According to r²SCAN, a neutral Zn interstitial in MgLa2Pt3Zn4 (P-4m2) (30-atom cell, from the pure elements) has a ΔEf of 0.90 eV.

At the HSEsol level, a (10-10) film of Zr6CO2 (about 15 Å thick (on the ordered crystal's own axes), with Se for the outermost O) shows a computed energy gap of 0.00 eV.